DFT results

According to DFT (r2SCAN), a Zn atom (bonded to 5 O; 2.53 Å from the defect) at interstitial H (charge -1; as H on metal; nearest metals Ga at 1.6 Å, Zn at 1.8 Å, Zn at 2.5 Å, Ga at 2.6 Å and Zn at 2.7 Å) in amorphous InGaZnO4 generated with a cooling rate of 3 K/ps (remark: such values missed their lab check; a learned potential made the glass; usually not the lowest form at this charge) has a ⁶⁷Zn NQCC (C_Q) of 17.1 MHz and a quadrupolar asymmetry of 0.52.